Calculated properties

At the PET-MAD-S 1.6 (machine-learned potential) level, Cs2KLa3Te6 in C2/m, no. 12 shows a G_H of 14.65 GPa, an aggregate Young's modulus Y (VRH) of 36.55 GPa, an isotropic Poisson ratio (VRH) of 0.247, a speed of sound (longitudinal, polycrystalline) of 2.990 km s⁻¹, a polycrystalline transverse sound velocity of 1.733 km s⁻¹ and a Debye temperature Θ_D from the average sound velocity of 164.5 K.

According to PET-OMat-S (machine-learned potential), CrCo4 in I4/m, no. 87 has a G_H of 114.1 GPa, an aggregate Young's modulus Y (VRH) of 264.4 GPa, a second-order elastic constant C11 of 253.1 GPa, a second-order elastic constant C12 of 50.61 GPa, a second-order elastic constant C13 of 84.56 GPa and a second-order elastic constant C33 of 216.4 GPa.

According to SevenNet-l3i5 (machine-learned potential), LiLaSe2 in R-3m has a G_H of 11.48 GPa, an aggregate Young's modulus Y (VRH) of 30.93 GPa, a second-order elastic constant C11 of 67.45 GPa, a second-order elastic constant C12 of 31.51 GPa, a second-order elastic constant C13 of 21.42 GPa and a second-order elastic constant C33 of 38.02 GPa.

According to SevenNet-l3i5 (machine-learned potential), YCuSnSeS2 in Cc, no. 9 has a G_H of 18.19 GPa, an aggregate Young's modulus Y (VRH) of 47.09 GPa, a largest normal-mode wavenumber at the simulation cell's Brillouin-zone center of 271.4 1/cm, an YCuSnS3–YCuSnSe3 mixing energy (Ama2 endmembers as reference) of 0.413 meV atom⁻¹, an isotropic Poisson ratio (VRH) of 0.294 and a speed of sound (longitudinal, polycrystalline) of 3.520 km s⁻¹.

At the PET-MAD-S 1.6 (machine-learned potential) level, HfZrCTe in P63mc, no. 186 shows a G_H of 97.70 GPa, an aggregate Young's modulus Y (VRH) of 236.4 GPa, a second-order elastic constant C11 of 253.3 GPa, a second-order elastic constant C12 of 64.85 GPa, a second-order elastic constant C13 of 78.53 GPa and a second-order elastic constant C33 of 273.0 GPa.

At the MACE-MPA-0 (machine-learned potential) level, BaYTe2 in P4/mmm, no. 123 shows a G_H of 24.13 GPa, an aggregate Young's modulus Y (VRH) of 61.14 GPa, a second-order elastic constant C11 of 71.49 GPa, a second-order elastic constant C12 of 46.64 GPa, a second-order elastic constant C13 of 10.80 GPa and a second-order elastic constant C33 of 114.3 GPa.

At the PBEsol level, KLiPdF6 in P312, no. 149 shows a G_H of 13.09 GPa, an aggregate Young's modulus Y (VRH) of 33.99 GPa, a second-order elastic constant C11 of 47.95 GPa, a second-order elastic constant C12 of 20.06 GPa and a second-order elastic constant C13 of 19.19 GPa.

At the PET-OMAD-S (machine-learned potential) level, CaSn2S3 in I4/mmm, no. 139 shows a G_H of 25.17 GPa, an aggregate Young's modulus Y (VRH) of 66.02 GPa, a second-order elastic constant C11 of 96.98 GPa, a second-order elastic constant C12 of 61.45 GPa, a second-order elastic constant C13 of 17.16 GPa and a second-order elastic constant C33 of 140.0 GPa.

At the rigid-ion Morse (force field) level, SrCa2O3 in P-3m1, no. 164 shows a G_H of 56.26 GPa, an aggregate Young's modulus Y (VRH) of 142.8 GPa, a second-order elastic constant C11 of 172.4 GPa, a second-order elastic constant C12 of 58.20 GPa, a second-order elastic constant C13 of 76.86 GPa and a second-order elastic constant C33 of 157.7 GPa.

At the PET-MAD-S 1.6 (machine-learned potential) level, HfPbGe2O8 in Pmmm shows a G_H of 109.1 GPa, an aggregate Young's modulus Y (VRH) of 279.7 GPa, an isotropic Poisson ratio (VRH) of 0.281, a speed of sound (longitudinal, polycrystalline) of 6.655 km s⁻¹, a polycrystalline transverse sound velocity of 3.671 km s⁻¹ and a Debye temperature Θ_D from the average sound velocity of 543.4 K.

At the r2SCAN level, ordered CuIn0.5Al0.5O2 in C2/m, no. 12 shows a G_H of 57.74 GPa, an aggregate Young's modulus Y (VRH) of 154.6 GPa, an isotropic Poisson ratio (VRH) of 0.338, a speed of sound (longitudinal, polycrystalline) of 6.360 km s⁻¹ and a polycrystalline transverse sound velocity of 3.143 km s⁻¹.

At the SevenNet-l3i5 (machine-learned potential) level, Ta4CN in P-3m1, no. 164 shows a G_H of 90.40 GPa, an aggregate Young's modulus Y (VRH) of 243.3 GPa, a second-order elastic constant C11 of 368.1 GPa, a second-order elastic constant C12 of 165.1 GPa, a second-order elastic constant C13 of 221.5 GPa and a second-order elastic constant C33 of 454.1 GPa.

At the LDA level, antifluorite Li2S in Fm-3m, no. 225 shows a G_H of 36.27 GPa, an aggregate Young's modulus Y (VRH) of 86.28 GPa, a second-order elastic constant C11 of 92.35 GPa, a second-order elastic constant C12 of 23.26 GPa and a second-order elastic constant C44 of 37.47 GPa.

At the PET-OMAD-S (machine-learned potential) level, Mg3Ir2RhSi3 in P-62m, no. 189 shows a G_H of 68.85 GPa, an aggregate Young's modulus Y (VRH) of 179.9 GPa, a second-order elastic constant C11 of 266.9 GPa, a second-order elastic constant C12 of 144.5 GPa, a second-order elastic constant C13 of 100.5 GPa and a second-order elastic constant C33 of 199.4 GPa.

At the PET-MAD-S 1.6 (machine-learned potential) level, PtPd2In in P4/mmm, no. 123 shows a G_H of 50.68 GPa, an aggregate Young's modulus Y (VRH) of 136.1 GPa, a second-order elastic constant C11 of 186.7 GPa, a second-order elastic constant C12 of 137.2 GPa, a second-order elastic constant C13 of 112.9 GPa and a second-order elastic constant C33 of 200.5 GPa.

According to PET-MAD-S 1.6 (machine-learned potential), Sr2CaSnTe2Se2 in P2/m, no. 10 has a G_H of 26.85 GPa, an aggregate Young's modulus Y (VRH) of 66.41 GPa, a largest normal-mode wavenumber at the simulation cell's Brillouin-zone center of 216.6 1/cm, a Sr2CaSnTe4–Sr2CaSnSe4 mixing energy (P2/m endmembers as reference) of 44.73 meV atom⁻¹, an isotropic Poisson ratio (VRH) of 0.237 and a speed of sound (longitudinal, polycrystalline) of 4.011 km s⁻¹.